Ba2 In1 S5 Sc1 in Cmc21, #36 | HSE06 hybrid DFT | high-frequency dielectric constant ε∞: 5.29 | refractive index n: 2.30 | birefringence Δn: 0.075 | normal-incidence reflectivity from ε∞: 0.155 | electronic dipole polarizability: 32.3 Å³ per formula unit